Simulation summary

HSE06 ΔSCF run on orthorhombic Hf0.5Zr0.5O2(100)/amorphous SiO2 stack, Hf atom (bonded to 6 O at 1.92 to 2.62 Å; 2.4 Å from the defect's centre; 1.3 Å into the orthorhombic Hf0.5Zr0.5O2 from the interface) at an O vacancy (charge -2; 3.0 Å into the orthorhombic Hf0.5Zr0.5O2 from the interface) in a stack (remark: atoms' shifts narrowly missed their lab check; one small model of the interface; the alloy is an ordered stand-in; the frozen core made Hf's shifts 21% too large in test molecules) finished: Hf 4f BE shift vs. the same atom without the defect = -1.50 eV
r2SCAN ΔSCF run on monoclinic HfO2, complex formed by a sulfur atom occupying an oxygen lattice site and a zirconium atom occupying a hafnium lattice site, charge 0, on the O site with 3 Hf at 2.04 to 2.14 Å, atom: Hf with 6 O at 2.04 to 2.33 Å and 1 S at 2.37 Å, 2.4 Å from the defect (remark: such values missed their lab check, which had only other elements; the frozen core may make Hf's shifts 10 to 20% too large) finished: Hf 4f core-level binding energy shift from the defect-free crystal = -0.27 eV, initial-state term of ΔEB(Hf 4f) (defective minus perfect crystal) = -0.11 eV, final-state term of the Hf 4f CLS (referenced to the defect-free bulk) = -0.16 eV
HSE06 ΔSCF on r2SCAN geometries run on HfZrO4 (Pc), F on O's site next to La on Hf's site, polar orthorhombic phase, Hf and Zr in alternate (001) planes, charge 0, on the O site with 2 Hf at 2.04 to 2.13 Å and 1 Zr at 2.17 Å, atom: Hf with 6 O at 2.08 to 2.23 Å and 1 F at 2.10 Å, 2.1 Å from the defect (remark: such values missed their lab check, which had only other elements; the frozen core may make Hf's shifts 10 to 20% too large) finished: Hf 4f core-level binding energy shift from the defect-free crystal = 0.31 eV
r2SCAN ΔSCF on HSE06 geometries run on HfO2 on SiO2/Si(001), Hf atom (bonded to 5 O at 1.98 to 2.25 Å; 2.0 Å from the defect's centre; 2.7 Å into the amorphous HfO2 from the SiO2/HfO2 interface nearest the channel's upper face) at an O vacancy (charge 0; 3.5 Å into the amorphous HfO2 from the SiO2/HfO2 interface nearest the channel's upper face) in a stack (remark: atoms' shifts narrowly missed their lab check; one small model of the interface; a final state kept from drawing electrons into an empty level; the frozen core made Hf's shifts 21% too large in test molecules) finished: ΔBE(Hf 4f) vs. the interior mean of defect-free amorphous HfO2 = -1.08 eV